Within r²SCAN+rVV10, Ag2CoGe2Te5 (Cm) is found to have a net magnetization of 0.00 μB/atom.